3C-silicon carbide (#216), vanadium at the carbon position, charge state +3, V relaxed off-center, resembling an interstitial–vacancy pair | PBEsol (partly with r²SCAN force constants) + T-matrix (remark: not checked against measurements; the defect's scattering is probably a little low; a weak resonance can come from the cell's size) | ν_res for phonon scattering 4.0 THz